Compound	Symmetry	System	Method	Remark	Result	expt.
CaV2O6	C2/c, No. 15	-	HSE	-	average volume per atom 16.2 Å3/atom	-
SrMn2SiGe	Cmcm, No. 63	-	AM05	-	density of states N(E) averaged over approximately EF ± 0.4 eV 0.633 states/eV per atom; spin polarization near the Fermi level -34.54 %; highest spin magnetic moment among all atomic sites 2.032 μB; energy relative to the composition-weighted average of SrMn2Ge2 and SrMn2Si2 in their I4/mmm forms -1.028 meV atom⁻¹	-
Ti5Te4	I4/m, No. 87	Hf-on-Ti substitution (7-fold site), site fraction 1/15	rVV10	doubtful: it includes the strain energy of another functional's geometry	ΔE_sub 0.21 eV	-
AgSbTe2	Fd-3m	-	r²SCAN+rVV10	doubtful: it includes the strain energy of another functional's geometry	ΔHf -0.10 eV atom⁻¹	AgSbTe2 (Fm-3m): formation enthalpy = -44.5 kJ/mol (298 K, EMF)
BiAlO3	-	film, in (100) orientation,, thickness ≈ 8 Å, indices referred to the ordered cell, La substituted for the outermost Bi	r²SCAN	-	electron affinity 2.55 eV	-
La5ZnPb3	P63/mcm, No. 193	neutral Pb-on-Zn antisite defect, 36 atoms/cell	GGA-PBEsol	-	density of states N(E) averaged over approximately EF ± 0.4 eV 1.108 states/eV per atom	-
Rh3In	Pmmn	-	r²SCAN+SOC	-	density of states N(E) averaged over approximately EF ± 0.2 eV 0.983 states/eV per atom	-
zinc-blende SiGe	-	Re-on-Si substitution, site fraction 1/27	r²SCAN+rVV10	-	ΔE_sub 3.35 eV	-